First-principles data

reactant complex of the gas-phase ligand exchange Ir(C2H4)2Cp + AlH3 → IrH(C2H4)2 + AlH2Cp, S = 0
functional: ωB97X-D3(BJ)
Al–C separation for the bond created by the reaction: 2.92 Å
Mayer bond order of the Al–C bond formed in the reaction: 0.08

reactant complex of the gas-phase ligand exchange Pt(MeCp)(CH3)3 + AlI3 → Pt(MeCp)(CH3)2I + Al(CH3)I2, S = 0
functional: ωB97X-D3(BJ)
Al–C separation for the bond created by the reaction: 4.46 Å
Mayer bond order of the Al–C bond formed in the reaction: 0.00